Simulation summary

Q: What does r2SCAN+U, Reuss's bound at 300 K give for wurtzite MnO?
A: The B_Reuss at 300 K at the r2SCAN+U level is 114 GPa.
In the lab, MnO (Fm-3m) shows a bulk modulus of 149 GPa (300 K, adiabatic, isotropic average).